Simulation summary

wurtzite aluminum nitride in P6_3mc, complex formed by Li substituting for Al and a vacancy on the N sublattice, charge -2, spin 1/2, about Cs symmetry, nucleus: Al with 3 N at 1.92 to 1.96 Å, 2.99 Å from the atom with the most spin, mean of 2 alike | HSE06 hybrid DFT (remark: the sign means little, as η is near 1) | quadrupole coupling constant CQ(²⁷Al): -4.88 MHz | EFG asymmetry parameter η: 0.97
corundum (aluminum oxide), Tc substituting for Al, charge +2, spin 1, about C1 symmetry, nucleus: Al with 6 O at 1.81 to 2.04 Å, 2.89 Å from the atom with the most spin | DD-PBE0 on HSE06 geometries | quadrupole coupling constant CQ(²⁷Al): -3.42 MHz | net unpaired spin inside the atomic Voronoi polyhedron: 0.003 electrons